DFT results

We ran PBEsol on the (110) surface of Y3Co2Zn [P4/mmm, #123] (d_slab = 9.4 Å) and found that its surface energy is 1.27 J/m².